Q: What does r2SCAN+rVV10 give for Rb4CuAuAs2 in C2/m?
A: The field gradient Vzz (Au) is -53.0 ×10²¹ V/m², the field gradient's asymmetry (Au) is 0.04, the quadrupole coupling size (Au) is 701 MHz and the highest NQR line (Au) is 350 MHz.

Q: What does r2SCAN+SOC give for FeRu3Al4 in I4/mmm?
A: The orbital moments (spins along [0 0.13 1], Fe) is 0.028 μB and the orbital moments (spins along a, Fe) is 0.071 μB.

Q: What does HSE06 give for N on O's site next to interstitial H in rhombohedral LaAlO3 in R-3c (remark: the host may rearrange around N_O–H_i(+2))?
A: The metastable transition level above valence band (+3/+2) is 0.85 eV, the metastable transition level below conduction band (+3/+2) is 4.62 eV, the metastable transition level above valence band (+2/+1) is 1.13 eV and the metastable transition level below conduction band (+2/+1) is 4.33 eV.

Task: estimate the r2SCAN result for Ba3CdIrO6 in R-3c.
Answer: field gradient Vzz (Ir) -27.2 ×10²¹ V/m², field gradient's asymmetry (Ir) 0.23, quadrupole coupling size (Ir) 537 MHz and highest NQR line (Ir) 271 MHz

Task: estimate the r2SCAN result for Zn2OS in I-42d.
Answer: hole polaron mass 1.8 m_e

Task: estimate the r2SCAN result for the 193Ir Mössbauer spectrum of LaIr2Al5 in Immm.
Answer: quadrupole splitting (Ir) -0.07 mm/s

Task: estimate the r2SCAN+SOC result for HfZr2Se6 in P-3m1 (remark: The undoped crystal's own electrons and holes change the coefficient by 10 μV/K or more up to 10¹⁸ per cm³ at 600 K and up to 10¹⁹ at 900 K, and the second set's often at heavier doping and lower temperature too. Those values hang on the gap, and on giving electrons and holes the same relaxation time. r2SCAN usually makes a gap too narrow. HSE06 gives these bands a gap of 0.82 eV).
Answer: undoped Seebeck coefficient (c, 300 K) 824 μV/K, undoped Seebeck coefficient (c, 600 K) 523 μV/K and undoped Seebeck coefficient (c, 900 K) 404 μV/K

Task: estimate the r2SCAN result for YPtIn5 in P4/mmm.
Answer: field gradient Vzz (Pt) 2.44 ×10²¹ V/m² and field gradient's asymmetry (Pt) 0.00

Task: estimate the HSE06+SOC result for open-framework Si (Si24).
Answer: undoped Seebeck coefficient (c, 900 K) 2 μV/K

Task: estimate the evGW0 result for pyrochlore Y2Ti2O7 (r2SCAN-optimized structure).
Answer: calculated least direct gap 5.08 eV

Task: estimate the r2SCAN+rVV10 shifted to the HSE06 gap result for C2N3S3 in P21/c.
Answer: refractive index at 589 nm 1.72

Task: estimate the r2SCAN result for MoCrRuPt in Pmmm.
Answer: field gradient's asymmetry (Mo) 0.46 and highest NQR line (Mo) 0.318 MHz